First-principles data

## (NH$_2$ + H)/Si(100)-(2×1) (one pair per dimer, all NH$_2$ on one side of the row), surface N atom (bonded to 2 H, and to Si of the adsorbate; donating an H bond to N; 1.3 Å above the adsorbate-free surface's top heavy atom) beside reacted Si2H6 (split into H5NSi (with NH2 from the slab, with no bond to the surface) and SiH3 (on Si)), areal coverage of 0.85 per square nanometer
r2SCAN on r2SCAN+rVV10 geometries results
remark: other products may be lower
Bader charge of N (ground state): -1.67 e
Bader charge of N (with the core hole, counting its charge): -1.46 e

## beta-Si$_3$N$_4$ (space group No. 176), complex formed by Hf replacing Si and C replacing Si (HfSi–CSi), charge state 0
r²SCAN results
Bader charge of N (one atom 3.2 Å from the defect's centre): -2.16 e
Bader charge of N (one atom 3.4 Å from the defect's centre): -2.32 e
Bader charge of Si (one atom 3.5 Å from the defect's centre): 3.09 e
Bader charge of Si (mean over 2 atoms 4.1 Å from the defect's centre): 3.08 e

## wurtzite AlN, complex formed by Si replacing Al and Be replacing Al (SiAl–BeAl), charge 0, atom: N with 1 Si at 1.74 Å, 2 Al at 1.91 to 1.92 Å and 1 Be at 2.01 Å, 1.7 Å from the defect
r²SCAN results
Bader charge of N (ground state): -2.36 e
change in the Bader charge of N (from the perfect crystal): 0.04 e

## dried amorphous SiO2, with strained, exposed Si and 1.4 free OH per nm², N atom (bonded to 2 C and Zr, and to Si of the surface) of intact adsorbed Zr(NEtMe)4, coverage 0.69 per nm²
r2SCAN on r2SCAN+rVV10 geometries results
remark: one small patch, and a learned potential made the glass; the surface is metastable, as it has a lower form; at best metastable, as a reacted form is lower
Bader charge of N (ground state): -1.46 e
Bader charge of N (with the core hole, counting its charge): -1.30 e
adsorbate's gain of Bader electrons with the core hole (which overstates the charge transfer): 0.15